Relaxed structures from a DFT study of these cases:
- tricarbonyl(trimethylenemethane)ruthenium adsorbed on a full inhibitor layer of isopropanol (bound by iPrOH → C3H7O* + ½ H2; 5.0 per nm²) on bare TiN(100)
- the reaction Ru(tmm)(CO)3 → Ru(tmm)(CO)2* + CO* (Ru(tmm)(CO)3 = tricarbonyl(trimethylenemethane)ruthenium) at a full inhibitor layer of isopropanol (bound by iPrOH → C3H7O* + ½ H2; 5.0 per nm²) on bare TiN(100)
- the reaction [C3H7O]* + Ru(tmm)(CO)3 → [C3H7O]Ru(tmm)(CO)2* + CO (Ru(tmm)(CO)3 = tricarbonyl(trimethylenemethane)ruthenium) at a full inhibitor layer of isopropanol (bound by iPrOH → C3H7O* + ½ H2; 5.0 per nm²) on bare TiN(100)
- tricarbonyl(trimethylenemethane)ruthenium adsorbed on a full inhibitor layer of isopropanol (bound by iPrOH → C3H7O* + ½ H2; 5.0 per nm²), less one molecule per cell, on bare TiN(100)
- the reaction Ru(tmm)(CO)3 → Ru(tmm)(CO)2* + CO* (Ru(tmm)(CO)3 = tricarbonyl(trimethylenemethane)ruthenium) at a full inhibitor layer of isopropanol (bound by iPrOH → C3H7O* + ½ H2; 5.0 per nm²), less one molecule per cell, on bare TiN(100)
- the reaction [C3H7O]* + Ru(tmm)(CO)3 → [C3H7O]Ru(tmm)(CO)2* + CO (Ru(tmm)(CO)3 = tricarbonyl(trimethylenemethane)ruthenium) at a full inhibitor layer of isopropanol (bound by iPrOH → C3H7O* + ½ H2; 5.0 per nm²), less one molecule per cell, on bare TiN(100)

They can include metastable forms and reference structures, such as a clean host or a free molecule. Learned potentials proposed many of the starting structures, and made any amorphous part.

A slab (C34H69N80O12RuTi80), relaxed in r2SCAN+rVV10 with the first 80 atoms held:
276
Lattice="13.3585 0 0 0 13.3585 0 0 0 30" pbc="T T F"
N 0 0 6
N 6.679 0 6
Ti 4.676 0.668 6
Ti 11.355 0.668 6
N 2.672 1.336 6
N 9.351 1.336 6
Ti 0.668 2.004 6
Ti 7.347 2.004 6
N 5.343 2.672 6
N 12.023 2.672 6
Ti 3.34 3.34 6
Ti 10.019 3.34 6
N 1.336 4.008 6
N 8.015 4.008 6
Ti 6.011 4.676 6
Ti 12.691 4.676 6
N 4.008 5.343 6
N 10.687 5.343 6
Ti 2.004 6.011 6
Ti 8.683 6.011 6
N 0 6.679 6
N 6.679 6.679 6
Ti 4.676 7.347 6
Ti 11.355 7.347 6
N 2.672 8.015 6
N 9.351 8.015 6
Ti 0.668 8.683 6
Ti 7.347 8.683 6
N 5.343 9.351 6
N 12.023 9.351 6
Ti 3.34 10.019 6
Ti 10.019 10.019 6
N 1.336 10.687 6
N 8.015 10.687 6
Ti 6.011 11.355 6
Ti 12.691 11.355 6
N 4.008 12.023 6
N 10.687 12.023 6
Ti 2.004 12.691 6
Ti 8.683 12.691 6
Ti 0 0 8.112
Ti 6.679 0 8.112
N 4.676 0.668 8.112
N 11.355 0.668 8.112
Ti 2.672 1.336 8.112
Ti 9.351 1.336 8.112
N 0.668 2.004 8.112
N 7.347 2.004 8.112
Ti 5.343 2.672 8.112
Ti 12.023 2.672 8.112
N 3.34 3.34 8.112
N 10.019 3.34 8.112
Ti 1.336 4.008 8.112
Ti 8.015 4.008 8.112
N 6.011 4.676 8.112
N 12.691 4.676 8.112
Ti 4.008 5.343 8.112
Ti 10.687 5.343 8.112
N 2.004 6.011 8.112
N 8.683 6.011 8.112
Ti 0 6.679 8.112
Ti 6.679 6.679 8.112
N 4.676 7.347 8.112
N 11.355 7.347 8.112
Ti 2.672 8.015 8.112
Ti 9.351 8.015 8.112
N 0.668 8.683 8.112
N 7.347 8.683 8.112
Ti 5.343 9.351 8.112
Ti 12.023 9.351 8.112
N 3.34 10.019 8.112
N 10.019 10.019 8.112
Ti 1.336 10.687 8.112
Ti 8.015 10.687 8.112
N 6.011 11.355 8.112
N 12.691 11.355 8.112
Ti 4.008 12.023 8.112
Ti 10.687 12.023 8.112
N 2.004 12.691 8.112
N 8.683 12.691 8.112
N 6.676 0.001 10.223
Ti 4.663 0.722 10.227
Ti 11.37 0.668 10.232
N 2.672 1.336 10.197
Ti 7.35 2.019 10.228
N 12.031 2.672 10.233
Ti 10.012 3.341 10.231
N 8.014 4.015 10.229
Ti 6.006 4.675 10.243
Ti 12.699 4.674 10.236
N 4.01 5.347 10.241
Ti 2.016 6.016 10.246
Ti 8.688 6.011 10.238
N 0.004 6.676 10.233
Ti 11.354 7.337 10.234
Ti 4.685 7.375 10.239
N 9.344 8.016 10.229
Ti 0.651 8.683 10.233
Ti 7.314 8.66 10.224
Ti 3.347 9.968 10.212
Ti 10.045 10.007 10.23
N 1.342 10.687 10.229
N 8.025 10.687 10.232
Ti 6.007 11.325 10.206
Ti 12.685 11.353 10.232
N 4 12.024 10.24
N 10.688 12.025 10.228
Ti 1.98 12.722 10.236
Ti 8.705 12.731 10.216
N -0.001 0.001 10.275
N 9.357 1.346 10.264
Ti 0.701 2.004 10.259
N 5.343 2.682 10.271
Ti 3.325 3.322 10.262
N 1.34 4.01 10.273
N 10.689 5.341 10.267
N 6.677 6.673 10.271
N 2.667 8.008 10.271
N 12.023 9.349 10.268
N 5.343 9.352 10.27
Ti 6.685 0.018 12.193
Ti 12.036 2.657 12.223
Ti 8.011 4.022 12.235
Ti 4.019 5.322 12.242
Ti 13.353 6.691 12.225
Ti 9.365 8 12.225
Ti 1.329 10.686 12.219
Ti 7.996 10.702 12.214
Ti 4.023 12.011 12.2
Ti 10.685 12.038 12.222
N 4.698 0.645 12.308
N 11.364 0.667 12.327
Ti 2.677 1.337 12.301
N 0.645 2.002 12.33
N 7.347 2.005 12.317
N 10.026 3.334 12.317
N 3.353 3.366 12.343
N 6.013 4.666 12.325
N 12.699 4.675 12.327
N 2.002 6.01 12.329
N 8.678 6.018 12.328
N 11.351 7.334 12.329
N 4.67 7.356 12.316
N 0.647 8.691 12.327
N 7.361 8.692 12.31
N 3.332 10.026 12.328
N 10.001 10.03 12.327
N 12.686 11.346 12.322
N 6.015 11.387 12.299
N 2.018 12.659 12.306
N 8.676 12.694 12.345
Ti 9.351 1.341 12.578
Ti 5.357 2.643 12.609
Ti 1.331 4.022 12.632
Ti 10.695 5.321 12.594
Ti 6.675 6.703 12.586
Ti 2.67 8.021 12.611
Ti 5.343 9.377 12.555
Ti 11.987 9.362 12.595
Ti 0.02 13.333 12.564
O 9.338 1.342 14.416
C 2.644 1.38 14.433
O 5.41 2.494 14.429
H 8.277 3.589 14.428
O 1.245 4.02 14.446
O 10.623 5.19 14.411
H 3.892 5.719 14.432
O 6.552 6.686 14.407
O 2.547 7.945 14.42
H 9.06 8.317 14.402
O 11.759 9.357 14.414
O 5.469 9.542 14.364
O 0.116 13.129 14.398
H 8.146 10.19 14.453
H 1.347 10.46 14.493
H 10.133 12.078 14.539
H 12.143 2.738 14.608
H 13.333 6.886 14.589
H 5.873 13.234 14.618
H 7.099 11.621 14.736
H 5.174 4.551 14.922
H 8.083 5.31 14.963
H 10.345 7.239 15.042
H 2.333 11.876 14.991
C 7.453 10.681 15.15
H 11.32 13.282 15.104
C 8.507 4.338 15.202
C 4.636 5.453 15.199
C 9.794 8.164 15.208
C 1.459 11.267 15.232
H 0.113 1.826 15.336
H 10.156 10.264 15.251
H 12.696 11.46 15.262
C 10.386 12.778 15.347
H 7.11 1.939 15.376
C 12.852 2.709 15.447
H 10.402 3.404 15.36
C 10.004 4.419 15.423
H 13.019 4.837 15.422
H 2.176 6.181 15.353
C 5.583 6.616 15.435
C 0.437 7.394 15.448
H 5.011 7.548 15.392
H 0.148 8.44 15.403
C 10.733 9.346 15.381
C 0.206 12.122 15.368
C 9.288 0.449 15.499
C 6.026 1.852 15.52
C 0.328 3.973 15.518
C 1.939 7.24 15.48
C 6.296 9.748 15.472
H 8.312 13.304 15.483
C 5.679 0.373 15.575
O 2.609 1.403 15.573
H 4.627 0.218 15.81
H 6.734 8.784 15.751
H 8.043 10.897 16.045
H 8.012 3.953 16.095
H 4.042 5.232 16.089
H 9.167 8.041 16.095
H 1.662 10.738 16.166
H 12.245 2.61 16.349
H 13.351 6.937 16.336
H 4.979 11.211 16.34
H 10.515 12.18 16.253
H 6.276 13.237 16.343
C 5.452 10.27 16.624
C 0.164 12.793 16.745
C 9.423 1.184 16.826
C 5.629 2.52 16.829
C 1.065 4.045 16.85
C 10.328 4.995 16.796
C 6.256 6.489 16.799
C 2.482 7.733 16.814
C 11.314 9.351 16.791
H 1.069 0.014 16.905
H 12.66 0.088 16.85
H 10.414 1.635 16.915
H 8.678 1.974 16.917
H 5.935 3.564 16.854
H 1.712 4.92 16.897
H 11.4 5.178 16.895
H 6.726 5.514 16.921
H 7.027 7.248 16.935
H 3.563 7.62 16.863
H 4.662 9.557 16.86
H 12.1 10.102 16.886
H 4.545 2.482 16.955
H 1.681 3.156 16.994
H 9.802 5.936 16.964
H 2.24 8.789 16.954
H 11.738 8.382 17.053
H 10.529 9.584 17.516
H 6.055 10.438 17.52
H 0.019 11.94 17.466
H 10.025 4.292 17.576
H 5.516 6.609 17.594
H 2.036 7.176 17.64
H 9.29 0.488 17.657
H 6.094 2.003 17.672
H 0.348 4.105 17.672
H 3.363 12.431 17.708
H 2.253 1.151 18.528
C 3.135 11.97 18.663
H 3.614 11.019 18.86
C 0.593 10.185 19.209
Ru 0.943 12.038 19.181
O 0.421 9.052 19.321
C 2.05 0.633 19.459
C 2.775 12.805 19.76
C 12.691 12.54 20.027
H 1.677 1.241 20.273
O 11.744 12.858 20.596
C 2.243 12.076 20.889
H 2.678 11.115 21.135
H 1.856 12.639 21.73

A slab (C31H62N80O11RuTi80), relaxed in r2SCAN+rVV10 with the first 80 atoms held:
265
Lattice="13.3585 0 0 0 13.3585 0 0 0 27.5" pbc="T T F"
N 0 0 6
N 6.679 0 6
Ti 4.676 0.668 6
Ti 11.355 0.668 6
N 2.672 1.336 6
N 9.351 1.336 6
Ti 0.668 2.004 6
Ti 7.347 2.004 6
N 5.343 2.672 6
N 12.023 2.672 6
Ti 3.34 3.34 6
Ti 10.019 3.34 6
N 1.336 4.008 6
N 8.015 4.008 6
Ti 6.011 4.676 6
Ti 12.691 4.676 6
N 4.008 5.343 6
N 10.687 5.343 6
Ti 2.004 6.011 6
Ti 8.683 6.011 6
N 0 6.679 6
N 6.679 6.679 6
Ti 4.676 7.347 6
Ti 11.355 7.347 6
N 2.672 8.015 6
N 9.351 8.015 6
Ti 0.668 8.683 6
Ti 7.347 8.683 6
N 5.343 9.351 6
N 12.023 9.351 6
Ti 3.34 10.019 6
Ti 10.019 10.019 6
N 1.336 10.687 6
N 8.015 10.687 6
Ti 6.011 11.355 6
Ti 12.691 11.355 6
N 4.008 12.023 6
N 10.687 12.023 6
Ti 2.004 12.691 6
Ti 8.683 12.691 6
Ti 0 0 8.112
Ti 6.679 0 8.112
N 4.676 0.668 8.112
N 11.355 0.668 8.112
Ti 2.672 1.336 8.112
Ti 9.351 1.336 8.112
N 0.668 2.004 8.112
N 7.347 2.004 8.112
Ti 5.343 2.672 8.112
Ti 12.023 2.672 8.112
N 3.34 3.34 8.112
N 10.019 3.34 8.112
Ti 1.336 4.008 8.112
Ti 8.015 4.008 8.112
N 6.011 4.676 8.112
N 12.691 4.676 8.112
Ti 4.008 5.343 8.112
Ti 10.687 5.343 8.112
N 2.004 6.011 8.112
N 8.683 6.011 8.112
Ti 0 6.679 8.112
Ti 6.679 6.679 8.112
N 4.676 7.347 8.112
N 11.355 7.347 8.112
Ti 2.672 8.015 8.112
Ti 9.351 8.015 8.112
N 0.668 8.683 8.112
N 7.347 8.683 8.112
Ti 5.343 9.351 8.112
Ti 12.023 9.351 8.112
N 3.34 10.019 8.112
N 10.019 10.019 8.112
Ti 1.336 10.687 8.112
Ti 8.015 10.687 8.112
N 6.011 11.355 8.112
N 12.691 11.355 8.112
Ti 4.008 12.023 8.112
Ti 10.687 12.023 8.112
N 2.004 12.691 8.112
N 8.683 12.691 8.112
N 6.678 -0.001 10.225
N 13.353 0.002 10.241
Ti 4.689 0.714 10.206
Ti 11.33 0.675 10.22
N 2.672 1.336 10.226
Ti 0.684 2.041 10.21
Ti 7.358 2.015 10.23
N 12.024 2.674 10.232
Ti 3.337 3.343 10.236
Ti 10.017 3.345 10.234
N 8.015 4.015 10.237
Ti 6.007 4.677 10.243
Ti 12.689 4.682 10.228
N 4.011 5.351 10.242
Ti 2.011 6.008 10.242
Ti 8.685 6.014 10.237
N 0.004 6.679 10.24
Ti 11.357 7.341 10.231
Ti 4.688 7.367 10.245
N 9.343 8.016 10.236
Ti 0.662 8.684 10.235
Ti 7.31 8.659 10.226
Ti 3.353 9.969 10.211
Ti 10.039 10.006 10.227
N 1.343 10.682 10.239
N 8.02 10.685 10.236
Ti 6 11.327 10.211
Ti 12.676 11.325 10.21
N 4.006 12.022 10.237
N 10.685 12.022 10.23
Ti 2.004 12.687 10.23
Ti 8.695 12.724 10.215
N 9.35 1.346 10.265
N 5.348 2.682 10.267
N 1.338 4.016 10.266
N 10.686 5.344 10.266
N 6.677 6.673 10.273
N 2.669 8.006 10.275
N 5.343 9.35 10.274
N 12.024 9.343 10.266
Ti 6.689 0.015 12.197
Ti 2.668 1.335 12.216
Ti 12.022 2.669 12.212
Ti 8.017 4.009 12.232
Ti 4.009 5.323 12.243
Ti 0.004 6.678 12.237
Ti 9.362 8.011 12.226
Ti 1.327 10.693 12.224
Ti 7.999 10.703 12.217
Ti 3.999 12.026 12.211
Ti 10.687 12.024 12.214
Ti 0.018 13.35 12.214
N 4.671 0.655 12.309
N 11.367 0.664 12.334
N 0.659 1.989 12.324
N 7.354 2.001 12.336
N 3.343 3.334 12.339
N 10.025 3.336 12.332
N 6.012 4.663 12.324
N 12.701 4.67 12.323
N 1.999 5.998 12.315
N 8.675 6.017 12.334
N 11.352 7.338 12.329
N 4.673 7.351 12.323
N 0.655 8.693 12.326
N 7.362 8.689 12.326
N 3.332 10.033 12.326
N 10.008 10.027 12.335
N 6.015 11.392 12.302
N 12.695 11.371 12.34
N 8.68 12.685 12.344
N 2.004 12.69 12.388
Ti 9.363 1.322 12.587
Ti 5.343 2.645 12.581
Ti 1.325 3.993 12.594
Ti 10.696 5.347 12.585
Ti 6.677 6.685 12.615
Ti 2.675 8.02 12.589
Ti 5.349 9.382 12.555
Ti 12.012 9.366 12.565
O 9.426 1.208 14.437
O 5.375 2.512 14.41
O 1.377 3.905 14.417
O 10.683 5.251 14.396
O 6.534 6.639 14.431
O 2.576 7.947 14.381
O 11.873 9.39 14.397
O 5.479 9.569 14.374
H 8.162 10.336 14.443
H 3.771 5.821 14.484
H 9.23 8.315 14.556
H 5.481 13.149 14.634
H 2.105 1.245 14.65
H 8.391 3.699 14.657
H 11.999 0.632 14.832
H 13.254 7.589 14.782
H 5.038 4.597 14.922
H 0.805 6.031 14.944
H 7.052 11.689 14.856
H 9.896 12.627 14.891
H 10.725 3.326 15.071
H 10.266 10.446 15.059
H 7.025 1.656 15.235
C 4.539 5.519 15.214
C 7.453 10.732 15.184
H 3.146 3.381 15.28
C 10.857 9.562 15.35
C 9.93 0.276 15.356
C 10.345 4.309 15.386
C 5.543 6.636 15.441
C 0.598 7.007 15.389
H 10.525 7.423 15.378
H 5.01 7.591 15.382
C 9.941 8.344 15.396
C 5.317 0.382 15.539
C 1.74 1.8 15.524
C 5.952 1.763 15.451
C 2.071 3.277 15.468
C 8.834 4.224 15.514
H 0.881 9.689 15.515
C 6.355 9.712 15.453
H 0.658 1.652 15.577
H 8.408 5.226 15.574
C 1.882 7.802 15.59
H 6.853 8.749 15.615
H 4.236 0.474 15.67
C 11.374 0.586 15.727
O 1.008 12.204 15.74
H 3.98 5.322 16.131
H 8.054 10.897 16.081
H 11.435 1.547 16.246
C 1.611 9.185 16.151
H 2.534 9.768 16.169
H 0.102 6.83 16.348
H 2.543 7.252 16.28
H 9.315 8.355 16.293
H 2.199 1.346 16.404
H 8.548 3.646 16.396
H 5.73 13.186 16.385
H 11.768 13.169 16.388
H 8.031 13.357 16.362
H 12.075 4.846 16.54
H 5.008 11.009 16.519
C 9.062 0.249 16.606
H 12.168 10.667 16.65
H 6.21 3.496 16.714
C 11.006 4.702 16.697
C 11.47 9.832 16.714
C 5.547 10.074 16.693
C 5.779 2.498 16.771
C 1.712 3.937 16.792
H 1.894 5.01 16.758
C 6.197 6.494 16.811
H 6.632 5.502 16.935
H 6.992 7.228 16.949
H 4.813 9.292 16.899
C 1.055 12.326 16.877
H 4.716 2.597 17.012
H 0.656 3.774 17.022
H 9.076 1.233 17.083
H 10.581 5.635 17.077
H 12.014 8.956 17.074
H 1.202 9.134 17.164
H 9.44 12.87 17.32
H 10.694 10.079 17.442
H 10.863 3.925 17.452
H 6.27 1.952 17.581
H 2.308 3.509 17.604
H 5.452 6.642 17.597
H 6.188 10.192 17.571
H 3.824 13.256 17.928
H 3.398 10.868 18.346
C 3.231 0.132 18.803
C 0.166 0.869 18.775
O 12.939 1.852 18.811
Ru 1.171 12.601 18.769
H 3.261 1.162 19.137
C 2.822 11.15 19.218
C 13.1 11.456 19.317
O 12.285 10.758 19.714
C 2.993 12.459 19.766
H 2.525 10.343 19.876
C 2.078 12.807 20.809
H 2.078 0.463 21.186
H 1.766 12.039 21.506

A slab (C31H62N80O11RuTi80), relaxed in r2SCAN+rVV10 with the first 80 atoms held:
265
Lattice="13.3585 0 0 0 13.3585 0 0 0 27.5" pbc="T T F"
N 0 0 6
N 6.679 0 6
Ti 4.676 0.668 6
Ti 11.355 0.668 6
N 2.672 1.336 6
N 9.351 1.336 6
Ti 0.668 2.004 6
Ti 7.347 2.004 6
N 5.343 2.672 6
N 12.023 2.672 6
Ti 3.34 3.34 6
Ti 10.019 3.34 6
N 1.336 4.008 6
N 8.015 4.008 6
Ti 6.011 4.676 6
Ti 12.691 4.676 6
N 4.008 5.343 6
N 10.687 5.343 6
Ti 2.004 6.011 6
Ti 8.683 6.011 6
N 0 6.679 6
N 6.679 6.679 6
Ti 4.676 7.347 6
Ti 11.355 7.347 6
N 2.672 8.015 6
N 9.351 8.015 6
Ti 0.668 8.683 6
Ti 7.347 8.683 6
N 5.343 9.351 6
N 12.023 9.351 6
Ti 3.34 10.019 6
Ti 10.019 10.019 6
N 1.336 10.687 6
N 8.015 10.687 6
Ti 6.011 11.355 6
Ti 12.691 11.355 6
N 4.008 12.023 6
N 10.687 12.023 6
Ti 2.004 12.691 6
Ti 8.683 12.691 6
Ti 0 0 8.112
Ti 6.679 0 8.112
N 4.676 0.668 8.112
N 11.355 0.668 8.112
Ti 2.672 1.336 8.112
Ti 9.351 1.336 8.112
N 0.668 2.004 8.112
N 7.347 2.004 8.112
Ti 5.343 2.672 8.112
Ti 12.023 2.672 8.112
N 3.34 3.34 8.112
N 10.019 3.34 8.112
Ti 1.336 4.008 8.112
Ti 8.015 4.008 8.112
N 6.011 4.676 8.112
N 12.691 4.676 8.112
Ti 4.008 5.343 8.112
Ti 10.687 5.343 8.112
N 2.004 6.011 8.112
N 8.683 6.011 8.112
Ti 0 6.679 8.112
Ti 6.679 6.679 8.112
N 4.676 7.347 8.112
N 11.355 7.347 8.112
Ti 2.672 8.015 8.112
Ti 9.351 8.015 8.112
N 0.668 8.683 8.112
N 7.347 8.683 8.112
Ti 5.343 9.351 8.112
Ti 12.023 9.351 8.112
N 3.34 10.019 8.112
N 10.019 10.019 8.112
Ti 1.336 10.687 8.112
Ti 8.015 10.687 8.112
N 6.011 11.355 8.112
N 12.691 11.355 8.112
Ti 4.008 12.023 8.112
Ti 10.687 12.023 8.112
N 2.004 12.691 8.112
N 8.683 12.691 8.112
N 6.678 -0.001 10.225
N 13.353 0.002 10.24
Ti 4.689 0.715 10.206
Ti 11.331 0.675 10.219
N 2.672 1.337 10.226
Ti 0.684 2.041 10.209
Ti 7.358 2.015 10.23
N 12.024 2.674 10.232
Ti 3.337 3.343 10.235
Ti 10.016 3.345 10.234
N 8.015 4.015 10.237
Ti 6.007 4.677 10.243
Ti 12.689 4.682 10.227
N 4.011 5.351 10.242
Ti 2.011 6.008 10.241
Ti 8.685 6.014 10.237
N 0.004 6.679 10.239
Ti 11.357 7.341 10.231
Ti 4.687 7.367 10.245
N 9.343 8.016 10.235
Ti 0.662 8.684 10.235
Ti 7.312 8.659 10.225
Ti 3.353 9.969 10.211
Ti 10.039 10.006 10.227
N 1.343 10.682 10.239
N 8.021 10.685 10.236
Ti 6 11.327 10.21
Ti 12.677 11.325 10.209
N 4.006 12.022 10.237
N 10.685 12.022 10.229
Ti 2.004 12.687 10.229
Ti 8.695 12.724 10.214
N 9.35 1.346 10.265
N 5.348 2.682 10.267
N 1.338 4.016 10.266
N 10.686 5.344 10.267
N 6.678 6.673 10.273
N 2.67 8.006 10.274
N 5.343 9.35 10.274
N 12.024 9.343 10.266
Ti 6.689 0.015 12.197
Ti 2.668 1.335 12.215
Ti 12.023 2.668 12.212
Ti 8.016 4.009 12.233
Ti 4.009 5.323 12.243
Ti 0.004 6.679 12.237
Ti 9.362 8.01 12.227
Ti 1.327 10.694 12.224
Ti 7.999 10.703 12.216
Ti 3.999 12.027 12.21
Ti 10.687 12.024 12.213
Ti 0.018 13.35 12.214
N 4.671 0.655 12.31
N 11.367 0.663 12.334
N 0.66 1.989 12.324
N 7.353 2.001 12.337
N 3.343 3.334 12.338
N 10.025 3.335 12.331
N 6.012 4.663 12.324
N 12.701 4.67 12.323
N 2 5.999 12.315
N 8.675 6.016 12.334
N 11.353 7.337 12.33
N 4.673 7.352 12.323
N 0.655 8.693 12.326
N 7.362 8.69 12.326
N 3.332 10.033 12.325
N 10.008 10.028 12.334
N 6.015 11.392 12.302
N 12.695 11.371 12.34
N 8.681 12.685 12.344
N 2.004 12.691 12.387
Ti 9.364 1.321 12.587
Ti 5.343 2.646 12.581
Ti 1.326 3.994 12.594
Ti 10.697 5.346 12.585
Ti 6.677 6.686 12.614
Ti 2.675 8.021 12.589
Ti 5.35 9.383 12.556
Ti 12.012 9.366 12.565
O 9.424 1.206 14.437
O 5.37 2.515 14.41
O 1.377 3.909 14.416
O 10.682 5.248 14.396
O 6.534 6.64 14.43
O 2.577 7.95 14.381
O 11.869 9.389 14.396
O 5.478 9.572 14.375
H 3.771 5.824 14.485
H 9.201 8.355 14.532
H 8.154 10.362 14.45
H 8.406 3.648 14.648
H 5.45 13.153 14.644
H 2.072 1.248 14.658
H 11.986 0.584 14.841
H 13.257 7.585 14.78
H 5.036 4.598 14.924
H 0.813 6.032 14.949
H 7.033 11.702 14.871
H 9.86 12.62 14.901
H 10.733 3.335 15.104
H 10.273 10.45 15.077
H 7.012 1.648 15.239
C 4.539 5.521 15.215
C 7.441 10.746 15.194
H 3.136 3.373 15.291
H 10.491 7.417 15.319
C 10.851 9.552 15.349
C 9.909 0.27 15.362
C 10.334 4.318 15.394
C 5.543 6.637 15.44
C 0.601 7.008 15.391
H 5.011 7.593 15.381
C 9.92 8.345 15.366
C 5.291 0.39 15.547
C 1.714 1.805 15.533
C 5.939 1.765 15.454
C 2.059 3.279 15.474
C 8.82 4.217 15.492
H 8.377 5.213 15.507
H 0.874 9.692 15.508
C 6.35 9.717 15.457
H 0.632 1.668 15.59
C 1.882 7.809 15.59
H 6.853 8.757 15.617
H 4.211 0.494 15.678
C 11.358 0.558 15.734
O 0.991 12.206 15.748
H 3.979 5.326 16.132
C 1.606 9.193 16.146
H 8.041 10.909 16.093
H 11.435 1.522 16.244
H 2.527 9.779 16.161
H 2.545 7.264 16.283
H 9.299 8.338 16.266
H 8.005 0.025 16.367
H 2.172 1.349 16.413
H 8.524 3.667 16.388
H 0.105 6.833 16.35
H 11.736 13.14 16.403
H 5.699 13.194 16.395
H 4.997 11.006 16.526
C 9.039 0.263 16.61
H 12.031 4.895 16.579
H 6.211 3.5 16.712
C 10.96 4.741 16.713
C 11.463 9.783 16.721
C 5.537 10.071 16.696
H 12.175 10.608 16.679
C 5.773 2.506 16.772
C 1.698 3.948 16.792
H 1.904 5.017 16.76
C 6.199 6.497 16.81
H 6.638 5.507 16.933
H 6.993 7.233 16.947
H 4.804 9.287 16.896
C 1.035 12.328 16.885
H 4.711 2.614 17.013
H 0.636 3.81 17.007
H 9.066 1.25 17.081
H 10.516 5.675 17.068
H 11.991 8.891 17.064
H 1.198 9.143 17.159
H 9.405 12.884 17.329
H 10.809 3.974 17.477
H 10.688 10.027 17.451
H 6.26 1.958 17.583
H 2.272 3.508 17.612
H 5.455 6.642 17.597
H 6.175 10.186 17.576
H 3.805 13.246 17.946
H 3.364 10.862 18.372
C 3.209 0.128 18.818
C 0.157 0.889 18.775
O 12.942 1.879 18.798
Ru 1.146 12.609 18.776
H 3.241 1.16 19.147
C 2.785 11.151 19.24
C 13.061 11.48 19.319
O 12.234 10.796 19.715
C 2.961 12.461 19.783
H 2.48 10.348 19.9
C 2.043 12.818 20.82
H 2.046 0.475 21.192
H 1.723 12.054 21.518
